Calculated properties

PBEsol run on A7 Sb, (0001)-plane biaxial strain: +1.5% finished: strain normal to the (0001) plane = -1.584 %
PBE run on InGaAsSb in R3m, +0.5% biaxial strain in the (0001) plane finished: strain normal to the (0001) plane = -0.238 %
PBE run on Ru2Cu5Al5 in R3, -2% biaxial strain in the (0001) plane finished: strain normal to the (0001) plane = 1.496 %
PBEsol run on Zn2SnGeO6 in R3, -0.8% biaxial strain in the (0001) plane finished: strain normal to the (0001) plane = 0.735 %
PBE run on CsNaCl2 in R-3m, +1.5% biaxial strain in the (0001) plane finished: strain normal to the (0001) plane = -1.177 %
r2SCAN run on hexagonal TiMoCo6 in #187, (0001)-plane biaxial strain: -2.4% finished: strain normal to the (0001) plane = 1.346 %
PBE+D3(BJ) run on trigonal ordered InTe0.25Se0.25S0.5 in #156, (0001)-plane biaxial strain: +0.5% finished: strain normal to the (0001) plane = -0.366 %
PBEsol run on rhombohedral ordered AgTa0.5Nb0.5O3 in #146, (0001)-plane biaxial strain: -1% finished: strain normal to the (0001) plane = 1.152 %